| compound | system | theory | remark | result |
|---|---|---|---|---|
| neon–copper neutral-atom pair in isolation | lowest potential curve found, separated-atom asymptote set to zero | scalar-relativistic Hartree-Fock | not checked against measurements | V(r = 1 Å) 44.86 eV; V(r = 1.1 Å) 27.08 eV; V(r = 1.2 Å) 16.46 eV; V(r = 1.3 Å) 10.21 eV; V(r = 1.4 Å) 6.532 eV; V(r = 1.5 Å) 4.361 eV |
| manganese–osmium neutral-atom pair in isolation | lowest potential curve found, separated-atom asymptote set to zero | scalar-relativistic CCSD(T) | not checked against measurements; lacks spin-orbit coupling, which matters here; less sure, as one determinant describes the pair poorly | V(r = 1.5 Å) 8.065 eV; V(r = 1.6 Å) 4.288 eV |